Computed values

According to DFT (PBEsol), tetragonal Ti₂Sr₂AsSbOF₂(100) surface in I4mm (8.1 Å thick layer) has a work function of 2.63 eV.